Computed values

Task: estimate the DFT-r2SCAN result for a nitrogen dangling bond with three Ga neighbours plus an added Cl atom, near the interface of Si3N4 grown on the polar faces of Al0.25Ga0.75N (1.0 Å deep in Al0.25Ga0.75N, interface 2, N-face (000-1) Al0.25Ga0.75N/Si3N4) (remark: one site in one model; the site was built around H, so may be tight; a lower structure may be missing; the passivant doesn't stay bonded at the defect; the defect moves or rebonds away from this site; not checked against measurements).
Answer: binding energy (positive if bound) relative to a free Cl atom (charge -1 before and after) -0.11 eV, binding energy (positive if bound) relative to a free Cl atom (Fermi level at mid-gap of Al0.25Ga0.75N) 0.14 eV and binding energy (positive if bound) relative to a free Cl atom (Fermi level at the CBM of Al0.25Ga0.75N) 1.59 eV